Simulation summary

r2SCAN gives the (0001) face of SiO₂ (P3₁21) (α-quartz structure, 16.2 Å slab, cut between atomic planes 0.54 Å apart, with O outermost on both sides, reconstructed in a cell of 4.91 × 8.51 Å, for the Si atom 0.72 Å below the outermost atom) (remark: may depend on the slab's thickness; the slab may have begun to change phase, so it may depend on the thickness) a partial charge from Bader analysis of 3.26 e and a d_min(Si-O) of 1.609 angstrom.
transition-state theory on r2SCAN+rVV10 predicts that the reaction [C2H3O2]* + Mo(NMe2)4 → NMe2* + [C2H3O2]Mo(NMe2)3 (Mo(NMe2)4 = tetrakis(dimethylamido)molybdenum) at a full inhibitor layer of acetic acid (bound by AcOH + NH2* → C2H3O2* + NH3; 4.3 per nm²), less one molecule per cell, on amorphous Si₃N₄ film surface with NH₂ and NH site densities of 4.3 and 4.3 nm⁻², respectively (in-plane cell area 1.16 nm², pressure of the gas 10 Pa) (remark: not checked against measurements; an unconfirmed saddle; its edge-sharing tetrahedra may be unusually reactive; one patch of a glass that a learned potential made; the slab has a lower form; with estimated vibrations) has a base-10 logarithm of the per-site net rate in s⁻¹ at 150 °C, assuming no competing reactions of -22.7, a base-10 logarithm of the per-site net rate in s⁻¹ at 250 °C, assuming no competing reactions of -19.3 and a base-10 logarithm of the per-site net rate in s⁻¹ at 350 °C, assuming no competing reactions of -17.0.
RPBE on rescaled rev-vdW-DF2 geometries predicts that C in place of one Si atom in the top plane of the Si-terminated Mo3Si(110) surface (remark: the same calculation in rev-vdW-DF2 missed its lab check on pure metals) has a ΔE_f(C_Si) vs. CH₄(g) − 2 H₂(g) and solid Si of 3.42 eV and an energy of the impurity at this site relative to the same kind of site 3.2 Å deep (negative means more stable here) of -1.74 eV.
r2SCAN predicts that a regular Si-N bond near the interface of Si3N4 on the polar faces of GaN (1.1 Å into the amorphous Si3N4 from interface 2, the N face, (000-1), of GaN against Si3N4, total charge 0, reaction: Si-N + H2O → Si-OH + H-N) (remark: one path at one site in one model; the bonds that change differ from those named; an end point may not be fully relaxed; may include a change elsewhere in the stack; more than one step, with one saddle converged; not checked against measurements) has a barrier for the forward reaction of 1.65 eV.
rev-vdW-DF2 predicts that the reaction CH3CH2C(O)CCCHCHC* → CH3CH2C(C)O* + CCHCHC* on Mo(321) (remark: this method missed its lab check) has an E_a from the adsorbed reactant of 0.89 eV.
r2SCAN+rVV10 predicts that an (100)-oriented 180° domain boundary in polar orthorhombic Hf₀.₅Zr₀.₅O₂, space group Pca2_1 (with the tetragonal pattern reversed and the polar layers in register, cations ordered in planes that alternate along a) (remark: not checked against measurements) has a calculated energy gap (of a single domain, on the supercell's k-mesh) of 4.6 eV, a calculated energy gap (with the walls, on the supercell's k-mesh) of 4.6 eV, a valence band maximum referenced to the monodomain VBM of -0.03 eV and a ΔE_c relative to a single domain of -0.01 eV.
r2SCAN gives an O atom (bonded to 1 In, 1 Ga and 1 Zn; 3.13 Å from the defect) at an O vacancy holding two H (charge +2; as one H on metal and a hydroxyl; the missing O was bonded to 2 In, 1 Ga and 1 Zn; nearest metals Ga at 1.7 Å, Zn at 2.0 Å, In at 2.6 Å, In at 2.9 Å and Ga at 3.1 Å) in InGaZnO₄ in a low-density amorphous state at 5.53 g/cm³ (remark: such values missed their lab check; a learned potential made the glass) a ¹⁷O QCC (C_Q) of 5.88 MHz and an electric-field-gradient (EFG) asymmetry η of 0.21.
RPBE + Boltzmann transport predicts that tetragonal Mo5Si3 (I4/mcm) (remark: the same calculation in r2SCAN missed its lab check; the mean free path is too short for Boltzmann transport to be reliable) has an electron-phonon resistivity at 673 K along [100] of 112 micro-ohm cm, an electrical resistivity due to phonon scattering at 673 K, current along c of 129 micro-ohm cm and a direction-averaged phonon-limited resistivity at 673 K of 117 micro-ohm cm.
rev-vdW-DF2//r2SCAN+rVV10 gives the reaction Ti* + 2 AlCl3(g) → [2 Al in Ti's place, with 2 Cl adsorbed]* + TiCl4(g) at a top Ti atom (originally bonded to 5 O) on uncovered (110) surface of TiO₂ in the rutile structure (1.15 nm² supercell) (remark: not checked against measurements; sensitive to the slab's thickness; the new atom lies far from the old one's site) a calculated reaction energy of the conversion reaction of -3.22 eV.
rev-vdW-DF2 predicts that WCl₅ adsorbed on the bare (0001) facet of Ru (coverage 0.99 per nm², reacted: split into WCl3 (on Ru) and 2 × Cl (on Ru), 2 W-Cl bonds opened) (remark: the same calculation in r2SCAN+rVV10 missed its lab check; other products may be lower) has an energy change on reactive adsorption of the gas-phase molecule (negative if exothermic) of -5.53 eV.
PBEsol + Boltzmann transport with a constant relaxation time predicts that Y4PdGa12 (Im-3m) (r2SCAN structure) (remark: the same calculation in r2SCAN missed its lab check on Hall coefficients for a constant mean free path) has a low-field Hall coefficient R_0 at T = 295 K of 3.43 ×10⁻¹⁰ m³/C.
RPBE on r2SCAN geometries predicts that Sn at an W site in a-W₂C (sample mean, one value per site) (remark: not checked against measurements; a learned potential made the glass; some hops differ from the host atom's; only 2 sites gave a value; sites were chosen for an easy hop of the host's atom) has a solute–vacancy binding energy for an adjacent W vacancy (positive = attraction) of 0.05 eV.
r2SCAN predicts that a Zn atom (bonded to 4 O; 3.11 Å from the defect) at interstitial H (charge -1; as H on metal; nearest metals Zn at 1.8 Å, In at 1.9 Å, Ga at 2.9 Å, Zn at 3.1 Å and In at 3.1 Å) in amorphous indium gallium zinc oxide with an atomic ratio of In:Ga:Zn = 3:2:1 (remark: such values missed their lab check; a learned potential made the glass; usually not the lowest form at this charge) has a ⁶⁷Zn NQCC (C_Q) of 17.9 MHz and an electric-field-gradient (EFG) asymmetry η of 0.55.
r2SCAN+rVV10 predicts that the etch step (*Si)3SiH + Br2(g) → (*Si)3SiBr + HBr(g) (Br2 replacing H) on Si(111) with one H on each top Si atom (1.15 nm² supercell) (remark: other bonds change too; the saddle covers only part of the step) has a zero-point energy correction to the activation barrier, relative to the adsorbed state of 0.00 eV and a zero-point correction to the apparent activation barrier, measured from the separated reactants of 0.01 eV.
r2SCAN+rVV10 predicts that Sb_S in free-standing monolayer 1T-SnS₂ (remark: a further charge may be stable) has a preferred charge state when the Fermi level lies at the middle of the band gap of 0.00 e.
HSE06-D3(BJ)//r2SCAN+rVV10 gives the etch step (*Ge)2GeCl2 → the surface without it + GeCl2(g) (GeCl2 leaving; once the site has reacted with 1 HCl) on Ge(100)-(2×1) passivated with one Cl per dimer atom (two per dimer) (1.28 nm² supercell) (remark: not checked against measurements; includes the strain of a crowded layer) a ΔE to the adsorbed final state, prior to desorption of 1.34 eV.
HSE06 gives an O vacancy with added 2 F near the interface of amorphous SiO2 on amorphous InGaZnO4 (model 2) (5.7 Å into the amorphous SiO2 from interface 2) (remark: one site in one model; not checked against measurements) an E_b (positive = bound) vs. 2 isolated interstitial F atoms 5.4 Å into a-SiO₂, E_F at the VBM of a-InGaZnO₄ of 3.86 eV, an interstitial-F binding energy (positive if bound) relative to 2 separate F_i 5.4 Å into amorphous SiO₂, Fermi energy at the a-InGaZnO₄ gap center of 6.48 eV and a binding energy relative to 2 separated F interstitials 5.4 Å deep in amorphous SiO₂ (positive for binding), with the Fermi level at the a-InGaZnO₄ CBM of 7.79 eV.
transition-state theory on ωB97M-V//r2SCAN+rVV10 gives the reaction C4H10O3P* + H* → BuPO3H2 at a full inhibitor layer of butylphosphonic acid (bound by BuPO3H2 + OH* → PC4H10O3* + H2O; 3.3 per nm²) on OH-terminated amorphous HfO₂ (6.7 OH nm⁻²) (surface cell area 1.19 nm²) (remark: r2SCAN+rVV10 missed its lab check on layers' densities and losses; one patch of a glass that a learned potential made; other bonds change too; with estimated vibrations) an E_A (Arrhenius) for volatile product desorption at 250 °C of 3.29 eV and a lg(k_des/s⁻¹) for gaseous product desorption, T = 250 °C of -10.7.
optB86b-vdW on r2SCAN geometries predicts that the V_Co[0] defect in CoSi₂ (Fm3̄m) (chemical potentials bounded by the elemental phases or spontaneous vacancy formation, competing compounds not considered) (remark: not checked against measurements) has a formation energy under Co-rich conditions of 2.11 eV and a formation energy under Si-rich conditions of 0.77 eV.
rev-vdW-DF2 on r2SCAN+rVV10 geometries predicts that one H2O molecule in a-SiCN:H (39 at.% H, Si₃₆N₂₂C₂₈H₅₄) (lowest-energy site in one cell, centered 1.84 Å from the nearest atom of the pristine glass, shortest contact O–H 1.83 Å) (remark: not checked against measurements; the glass is a bond-switching model; for the intact gas, which may also react with the glass) has an insertion energy (from the gas phase, negative when bound) of -0.59 eV.
r2SCAN+rVV10 gives (Y, Nb) co-doped monoclinic HfO₂ (P21/c) with 6.25% Y and 6.25% Nb on the cation sites (in-plane cell vectors of the polar phase's (001) plane scaled by -2% biaxial strain, own orientation of lowest energy, one special quasi-random Hf₂₈Y₂Nb₂O₆₄ cell) a unit-cell angle β of 98.0 °, a volume per cation of 33.47 Å³ and a σ_∥ (mean in-plane stress, tensile positive) of -9.8 GPa.
B3LYP-D4/C-PCM with no outer waters predicts that [Au(C₂H₃N₃)(H₂O)]⁺ dissolved in water (linear, singlet, ligand bound by 1 ring N, protonated at ring N; ligand, in any protonation state: 1,2,4-triazole) has a maximum harmonic frequency ω_max of 3774 cm-1.
HSE06 on r2SCAN+rVV10 geometries gives zinc-blende-type GaN alloyed with La at a cation fraction of 33.3% (unstressed, disorder represented by a single Ga₃₂La₁₆N₄₈ quasirandom cell) (remark: not checked against measurements) a valence-band-edge shift from the wurtzite phase, referenced to the anions of -0.11 eV and a CBM relative to wurtzite CBM (aligned at the anions) of 0.11 eV.
PBEsol on r2SCAN geometries gives slip by 1/3[11̄00] on the (0001) plane in InAs (P6₃mc) (glide-type plane, not shuffle) (remark: not checked against measurements) a γ_us (normal relaxation only) of 1021 mJ/m² and a generalised stacking fault energy at complete slip, with relaxation restricted to the normal direction of -14.0 mJ/m².
PBE0-D3(BJ)/SMD//B3LYP-D4 predicts that the cleavage of the Si–C bond in Si(CH₂SiH₃)₂F-CH₂SiH₃ (model cluster for SiC or SiCO) by aqueous HF₂⁻ (3 additional explicit water molecules, 1 M etchant, direct pathway without adduct formation) (remark: this method missed its lab check) has a reactant-complex free energy at 25 °C, referenced to the free reactants of 27.5 kJ/mol, a Gibbs energy of the transition state relative to the separated reactants (Si-F forms, Si-C breaks and H transfer, 25 °C) of 164.5 kJ/mol and a Gibbs free energy of the product complex relative to the separated reactants at 25 °C of -49.2 kJ/mol.
r2SCAN predicts that an O atom (bonded to 4 Zn; 3.21 Å from the defect) (the higher in coupling of 2 such) at an O vacancy (charge 0; the missing O was bonded to 4 Zn; nearest metals Zn at 1.7 Å, Zn at 1.9 Å, Zn at 2.1 Å, Zn at 2.8 Å and Zn at 2.9 Å) in amorphous In-Zn oxide (In:Zn = 1:5) (remark: such values missed their lab check; a learned potential made the glass; it may ionize in a larger cell) has a ¹⁷O QCC (C_Q) of 1.58 MHz and an electric-field-gradient (EFG) asymmetry η of 0.35.
DD-PBE0 on r2SCAN geometries predicts that cobalt interstitial in amorphous SiOCN with 11% hydrogen (averaged over the lowest-energy site in each cell) (remark: not checked against measurements; the glass is a bond-switching model; this method may prefer other sites) has an E(+/2+) - E_VBM of 2.96 eV.
HSE06 on r2SCAN+rVV10 geometries gives La dopant on the Hf site at the 180° (010) domain wall in orthorhombic Pca2_1 Hf₀.₅Zr₀.₅O₂ (no reversal of the tetragonal pattern, no shift between polar layers, [001]-ordered alternating cation planes, defect charge -1 e, site (0, 0, 0) in the nonpolar parent cell, areal defect density on the wall 1/(53 Å²)) (remark: not checked against measurements; uncorrected for its images' field, which can attract the wall) an absolute difference in defect energy between the two domains of 0.001 eV.
r2SCAN on PBEsol geometries gives amorphous Ni3Si (melt-quenched) (remark: one sample is partly crystalline; a learned potential made the glass) a DOS(E_F) of 0.69 states/(eV atom) and an energy above the Pm-3m crystal of 0.135 eV/atom.
binary-encounter-Bethe (BEB) theory on Hartree-Fock orbitals with an ωB97M-V threshold predicts that gaseous IrH3 (name: iridium trihydride) (remark: not checked against measurements; its ionization threshold is unsure; Hartree-Fock's electronic state may differ from DFT's; may be too high, from the shift of the highest orbital) has a total electron-impact ionization cross section at 10 eV of 0.396 Å², a total electron-impact ionization cross section at 12 eV of 1.13 Å², a total electron-impact ionization cross section at 15 eV of 2.58 Å², a total electron-impact ionization cross section at 20 eV of 4.81 Å², a total electron-impact ionization cross section at 30 eV of 7.35 Å² and a total electron-impact ionization cross section at 50 eV of 8.98 Å².
PBEsol ΔSCF on r2SCAN geometries predicts that the F_N–F_N center in wurtzite GaN (charge +2, atom: F with 3 Ga at 2.05 to 2.15 Å and 1 F at 2.53 Å, part of the defect) (remark: such values missed their lab check, which had only other elements) has a ΔE_B(F 1s) relative to F_N (q = +2) of -0.26 eV.
a collision-limit estimate on CCSD(T)//PBE0-D3(BJ) gives the gas-phase reaction SnCpCl3 → SnCl3 + Cp (remark: not checked against measurements) a log10 of the upper-bound first-order rate constant (s⁻¹) in the high-pressure limit at 200 °C of -5.6, a log10 of the upper-bound first-order rate constant (s⁻¹) in the high-pressure limit at 300 °C of -1.1 and a log10 of the upper-bound first-order rate constant (s⁻¹) in the high-pressure limit at 400 °C of 2.0.